First-principles data

- non-crystalline In-Ga oxide of metal composition In:Ga = 1:1, metal with a share of the trapped electrons at an O vacancy (charge 0): HSE06 ΔSCF on r2SCAN geometries (remark: not checked against measurements; a learned potential made the glass; some sites may ionize in a larger cell; some sites aren't minima in HSE06; some sites include a lasting rearrangement of the glass) core-level In 3d binding-energy shift (relative to its element's mean in the defect-free film, mean over 17 sites where that is In) -0.37 eV, core-level In 3d binding-energy shift (relative to its element's mean in the defect-free film, lowest of 17 sites where that is In) -0.96 eV, core-level In 3d binding-energy shift (relative to its element's mean in the defect-free film, highest of 17 sites where that is In) 0.18 eV, scatter (1σ) of the core-level In 3d binding-energy shift (over 17 sites where that is In) 0.29 eV, core-level In 3d binding-energy shift (relative to its element's mean in the defect-free film, mean over the 12 sites where it's bonded to 4 O) -0.35 eV, core-level In 3d binding-energy shift (relative to its element's mean in the defect-free film, mean over the 3 sites where it's bonded to 5 O) -0.54 eV
- a-InGaZnO4 at a low density of 5.53 g/cm³, In atom (with a share of the trapped electrons; neighbours O at 2.16, 2.16, 2.20 and 2.25 Å; nearest metal Ga at 2.65 Å; 1.69 Å from the defect) at an O vacancy (charge 0; the missing O was bonded to 3 In and 1 Ga; nearest metals In at 1.7 Å, Ga at 1.8 Å, In at 2.4 Å, In at 2.6 Å and Zn at 3.3 Å): LAK ΔSCF on r2SCAN geometries (remark: not checked against measurements; a learned potential made the glass) core-level In 3d binding-energy shift (relative to its element's mean in the defect-free film) -0.48 eV
- CuAu-I ordered GaInAs2 in P-4m2, no. 115, titanium incorporated on the gallium sublattice, In and Ga in alternate (001) planes (the real alloy is mostly random), charge +1, atom: In with 4 As at 2.62 to 2.67 Å, 4.2 Å from the defect: r2SCAN ΔSCF (remark: such values missed their lab check, which had only other elements; one k-point can split like atoms by about 0.3 eV) core-level In 3d binding-energy shift (relative to the perfect crystal) 0.24 eV, initial-state part of the In 3d shift (relative to the perfect crystal) 0.25 eV, final-state (screening) part of the In 3d shift (relative to the perfect crystal) -0.01 eV
- amorphous In-Ga-Zn-O (In:Ga:Zn = 4:2:3), In atom (with a share of the trapped electrons; neighbours O at 2.12, 2.24, 2.30, 2.47 and 2.52 Å; nearest metal In at 3.07 Å; 2.64 Å from the defect) at interstitial H (charge -1; as a hydroxyl; nearest metals In at 2.3 Å, Zn at 2.5 Å, In at 2.6 Å, Zn at 2.8 Å and In at 2.9 Å): r2SCAN ΔSCF (remark: not checked against measurements; a learned potential made the glass; metals trap two of the electrons, and in HSE06 such forms are almost never as stable as charge +1; includes a lasting rearrangement of the glass; without the cell's charged background, about 0.2 eV higher per unit of positive charge) core-level In 3d binding-energy shift (relative to its element's mean in the defect-free film) -0.20 eV
- non-crystalline In-Ga oxide of metal composition In:Ga = 3:1, In atom (neighbours O at 2.15, 2.16, 2.18, 2.22, 2.22 and 2.27 Å; nearest metal In at 3.25 Å; 2.56 Å from the defect) at interstitial H (charge +1; as a hydroxyl; nearest metals In at 2.5 Å, In at 2.6 Å, In at 2.8 Å, In at 2.9 Å and In at 2.9 Å): r2SCAN ΔSCF (remark: not checked against measurements; a learned potential made the glass; without the cell's charged background, about 0.2 eV higher per unit of positive charge) core-level In 3d binding-energy shift (relative to its element's mean in the defect-free film) 0.25 eV
- amorphous In-Ga-Zn-O (In:Ga:Zn = 5:1:3), In atom (with a share of the trapped electrons; neighbours O at 2.16, 2.21, 2.33, 2.34 and 2.46 Å; nearest metal In at 2.84 Å; 3.48 Å from the defect) at interstitial H (charge -1; as a hydroxyl; nearest metals Zn at 2.5 Å, Zn at 2.6 Å, Zn at 2.6 Å, In at 2.9 Å and In at 2.9 Å): r2SCAN ΔSCF (remark: not checked against measurements; a learned potential made the glass; metals trap two of the electrons, and in HSE06 such forms are almost never as stable as charge +1; includes a lasting rearrangement of the glass; without the cell's charged background, about 0.2 eV higher per unit of positive charge) core-level In 3d binding-energy shift (relative to its element's mean in the defect-free film) -0.07 eV
- amorphous In-Ga-Zn-O (In:Ga:Zn = 4:1:1), In atom (with a share of the trapped electrons; neighbours O at 2.08, 2.15 and 2.16 Å; nearest metal Zn at 2.74 Å; 1.78 Å from the defect) at an O vacancy holding one H (charge -1; as H on metal; the missing O was bonded to 1 In and 2 Ga; nearest metals Zn at 1.7 Å, In at 1.8 Å, In at 2.3 Å, In at 2.4 Å and Ga at 3.5 Å): r2SCAN ΔSCF (remark: not checked against measurements; a learned potential made the glass; metals trap two of the electrons, and in HSE06 such forms are almost never as stable as charge +1; without the cell's charged background, about 0.2 eV higher per unit of positive charge) core-level In 3d binding-energy shift (relative to its element's mean in the defect-free film) 0.05 eV
- amorphous In-Ga-Zn-O (In:Ga:Zn = 2:2:1), In atom (with a share of the trapped electrons; neighbours O at 2.14, 2.19, 2.25 and 2.64 Å; nearest metal Zn at 2.62 Å; 3.21 Å from the defect) at interstitial H (charge -1; as a hydroxyl; nearest metals In at 2.6 Å, In at 2.8 Å, In at 2.9 Å, Ga at 3.0 Å and In at 3.1 Å): HSE06 ΔSCF on r2SCAN geometries (remark: not checked against measurements; a learned potential made the glass; the structure isn't a minimum in HSE06; metals trap two of the electrons, and in HSE06 such forms are almost never as stable as charge +1; includes a lasting rearrangement of the glass; without the cell's charged background, about 0.2 eV higher per unit of positive charge) core-level In 3d binding-energy shift (relative to its element's mean in the defect-free film) -0.33 eV
- amorphous In-Ga-Zn-O (In:Ga:Zn = 1:1:2), In atom (neighbours O at 2.08, 2.12, 2.17 and 2.42 Å; H at 1.73 Å; nearest metal Zn at 3.05 Å; 1.73 Å from the defect) at an O vacancy holding two H (charge 0; as two H on metals; the missing O was bonded to 3 In and 1 Zn; nearest metals In at 2.1 Å, Zn at 2.3 Å, In at 2.5 Å, In at 2.6 Å and Zn at 3.4 Å): r2SCAN ΔSCF (remark: not checked against measurements; a learned potential made the glass; includes a lasting rearrangement of the glass) core-level In 3d binding-energy shift (relative to its element's mean in the defect-free film) 0.30 eV
- amorphous In-Zn oxide (In:Zn = 1:1), In atom (neighbours O at 2.11, 2.15, 2.25 and 2.31 Å; H at 1.80 Å; nearest metal Zn at 3.06 Å; 1.8 Å from the defect) at an O vacancy holding one H (charge -1; as H on metal; the missing O was bonded to 2 In and 1 Zn; nearest metals In at 1.9 Å, Zn at 2.1 Å, In at 2.2 Å, In at 3.2 Å and Zn at 3.6 Å): r2SCAN ΔSCF (remark: not checked against measurements; a learned potential made the glass; the structure isn't a minimum in HSE06; it may ionize in a larger cell; metals trap two of the electrons, and in HSE06 such forms are almost never as stable as charge +1; without the cell's charged background, about 0.2 eV higher per unit of positive charge) core-level In 3d binding-energy shift (relative to its element's mean in the defect-free film) 0.52 eV
- non-crystalline In-Zn oxide of metal composition In:Zn = 1:5, In atom (neighbours O at 2.08, 2.10, 2.14, 2.16 and 2.25 Å; nearest metal In at 3.16 Å; 2.79 Å from the defect) at interstitial H (charge +1; as a hydroxyl; nearest metals Zn at 2.4 Å, In at 2.8 Å, Zn at 2.8 Å, Zn at 2.8 Å and In at 2.9 Å): LAK ΔSCF on r2SCAN geometries (remark: not checked against measurements; a learned potential made the glass; includes a lasting rearrangement of the glass; without the cell's charged background, about 0.2 eV higher per unit of positive charge) core-level In 3d binding-energy shift (relative to its element's mean in the defect-free film) -0.06 eV
- In0.5Ga0.5As/InP(001) with the In0.5Ga0.5As coherently strained to the substrate, In atom (bonded to 4 As at 2.62 to 2.63 Å; 2.2 Å into the In0.5Ga0.5As from the interface) in a stack: r2SCAN ΔSCF on HSE06 geometries (remark: atoms' shifts narrowly missed their lab check; one small model of the interface; the alloy is an ordered stand-in) core-level In 3d binding-energy shift (relative to the mean line inside the In0.5Ga0.5As) 0.03 eV
- non-crystalline In-Zn oxide of metal composition In:Zn = 1:2, metal with a share of the trapped electrons at an O vacancy (charge 0): r2SCAN ΔSCF (remark: not checked against measurements; a learned potential made the glass; some sites may ionize in a larger cell; some sites aren't minima in HSE06; some sites include a lasting rearrangement of the glass) core-level In 3d binding-energy shift (relative to its element's mean in the defect-free film, mean over the 3 sites where it's bonded to 5 O) -0.48 eV
- all-amorphous HfO2-on-In3GaZn2O8 stack, In atom (bonded to 5 O at 2.08 to 2.20 Å; 2.2 Å from the defect's centre; 2.4 Å into the amorphous In3GaZn2O8 from the interface) at an O vacancy (charge 0; 1.6 Å into the amorphous In3GaZn2O8 from the interface) in a stack: HSE06 ΔSCF (remark: atoms' shifts narrowly missed their lab check; one small model of the interface) core-level In 3d binding-energy shift (relative to the same atom without the defect) -0.21 eV
- amorphous In-Ga-Zn-O (In:Ga:Zn = 3:1:2), In atom (with a share of the trapped electrons; neighbours O at 2.10, 2.19, 2.20 and 2.37 Å; nearest metal In at 2.96 Å; 2.75 Å from the defect) at interstitial H (charge -1; as a hydroxyl; nearest metals In at 2.7 Å, In at 2.8 Å, In at 2.8 Å, Ga at 2.9 Å and Zn at 3.3 Å): r2SCAN ΔSCF (remark: not checked against measurements; a learned potential made the glass; it may ionize in a larger cell; metals trap two of the electrons, and in HSE06 such forms are almost never as stable as charge +1; without the cell's charged background, about 0.2 eV higher per unit of positive charge) core-level In 3d binding-energy shift (relative to its element's mean in the defect-free film) -0.52 eV
- amorphous In-Ga-Zn-O (In:Ga:Zn = 2:1:2), In atom (with a share of the trapped electrons; neighbours O at 2.15, 2.15, 2.17 and 2.20 Å; nearest metal Zn at 2.73 Å; 1.88 Å from the defect) at an O vacancy (charge 0; the missing O was bonded to 1 In, 1 Ga and 2 Zn; nearest metals Zn at 1.5 Å, Ga at 1.7 Å, In at 1.9 Å, Zn at 2.6 Å and Zn at 3.6 Å): HSE06 ΔSCF on r2SCAN geometries (remark: not checked against measurements; a learned potential made the glass) core-level In 3d binding-energy shift (relative to its element's mean in the defect-free film) -0.20 eV
- amorphous In-Ga-Zn-O (In:Ga:Zn = 3:1:1), In atom (with a share of the trapped electrons; neighbours O at 2.13, 2.14, 2.34 and 2.39 Å; nearest metal Ga at 2.68 Å; 1.66 Å from the defect) at an O vacancy (charge 0; the missing O was bonded to 1 In and 2 Ga; nearest metals Ga at 1.6 Å, In at 1.7 Å, Ga at 2.4 Å, Zn at 2.6 Å and In at 3.4 Å): LAK ΔSCF on r2SCAN geometries (remark: not checked against measurements; a learned potential made the glass) core-level In 3d binding-energy shift (relative to its element's mean in the defect-free film) -0.27 eV
- amorphous In-Ga-Zn-O (In:Ga:Zn = 3:2:1), In atom (neighbours O at 2.03, 2.07, 2.09, 2.23 and 2.27 Å; nearest metal Zn at 3.08 Å), defect-free quenched configuration #2: LAK ΔSCF on r2SCAN geometries (remark: not checked against measurements; a learned potential made the glass) core-level In 3d binding-energy shift (relative to its element's mean in the defect-free film) -0.11 eV
- amorphous In-Zn oxide (In:Zn = 2:1), In atom (neighbours O at 2.15, 2.15, 2.22, 2.33 and 2.44 Å; H at 1.91 Å; nearest metal Zn at 3.16 Å; 1.91 Å from the defect) at interstitial H (charge -1; as H on metal; nearest metals In at 1.9 Å, In at 2.1 Å, In at 3.6 Å, In at 3.7 Å and In at 3.8 Å): r2SCAN ΔSCF (remark: not checked against measurements; a learned potential made the glass; usually not the lowest form at this charge; without the cell's charged background, about 0.2 eV higher per unit of positive charge) core-level In 3d binding-energy shift (relative to its element's mean in the defect-free film) 0.01 eV
- amorphous In-Ga-Zn-O (In:Ga:Zn = 10:1:1), In atom (neighbours O at 2.06, 2.12, 2.13, 2.19 and 2.24 Å; nearest metal In at 3.23 Å; 2.27 Å from the defect) at an O vacancy (charge +2; the missing O was bonded to 3 In and 1 Zn; nearest metals Zn at 2.3 Å, In at 2.3 Å, In at 2.4 Å, In at 2.7 Å and Zn at 3.1 Å): r2SCAN ΔSCF (remark: not checked against measurements; a learned potential made the glass; without the cell's charged background, about 0.2 eV higher per unit of positive charge) core-level In 3d binding-energy shift (relative to its element's mean in the defect-free film) 0.48 eV
- all-amorphous Al2O3-on-In3GaZn2O8 stack, In atom (bonded to 4 O at 2.04 to 2.12 Å; 3.6 Å from the defect's centre; 4.9 Å into the amorphous In3GaZn2O8 from the interface) at an O vacancy with added 2 H (charge +3; spin moment 1 μB; 1.9 Å into the amorphous In3GaZn2O8 from the interface) in a stack: HSE06 ΔSCF (remark: atoms' shifts narrowly missed their lab check; one small model of the interface; the mean of any spin-split line; includes a wider rearrangement of the stack; the passivant doesn't stay bonded at the defect) core-level In 3d binding-energy shift (relative to the same atom without the defect) 1.37 eV
- amorphous In-Ga-Zn-O (In:Ga:Zn = 2:1:1), In atom (with a share of the trapped electrons; neighbours O at 2.18, 2.20, 2.22 and 2.23 Å; nearest metal In at 3.09 Å; 2.04 Å from the defect) at an O vacancy (charge 0; the missing O was bonded to 3 In and 1 Zn; nearest metals In at 1.8 Å, In at 2.0 Å, Zn at 2.1 Å, In at 2.6 Å and Ga at 3.3 Å): r2SCAN ΔSCF (remark: not checked against measurements; a learned potential made the glass) core-level In 3d binding-energy shift (relative to its element's mean in the defect-free film) -0.22 eV
- all-amorphous Al2O3-on-InGaZn4O7 stack, In atom (bonded to 4 O at 2.05 to 2.17 Å; 5.0 Å into the amorphous InGaZn4O7 from the interface) in a stack: HSE06 ΔSCF (remark: atoms' shifts narrowly missed their lab check; one small model of the interface) core-level In 3d binding-energy shift (relative to the mean line inside the amorphous InGaZn4O7) 0.19 eV
- amorphous In-Ga-Zn oxide (In:Ga:Zn = 1:1:4), In atom (with a share of the trapped electrons; neighbours O at 2.10, 2.20, 2.30 and 2.42 Å; nearest metal Zn at 2.58 Å; 3.84 Å from the defect) at interstitial H (charge -1; as a hydroxyl; nearest metals Zn at 2.4 Å, Zn at 2.5 Å, Ga at 2.5 Å, Ga at 2.8 Å and In at 3.2 Å): LAK ΔSCF on r2SCAN geometries (remark: not checked against measurements; a learned potential made the glass; it may ionize in a larger cell; metals trap two of the electrons, and in HSE06 such forms are almost never as stable as charge +1; includes a lasting rearrangement of the glass; without the cell's charged background, about 0.2 eV higher per unit of positive charge) core-level In 3d binding-energy shift (relative to its element's mean in the defect-free film) -0.51 eV